First-principles data

When Pt2AgCu5 in I4/mmm is calculated with LDA, the density of states N(E) averaged over approximately EF ± 0.2 eV is 0.375 states/eV per atom. We ran HSE03 on MgScTiCSn in Pmmm (uniaxial [010] strain of +2.25%, laterally clamped) and found that its density of states N(E) averaged over approximately EF ± 0.2 eV is 0.454 states/eV per atom, its energy difference ΔE with respect to the unstrained lattice is 4.949 meV atom⁻¹ and its uniaxial stress σ (positive in tension) is 4.090 GPa.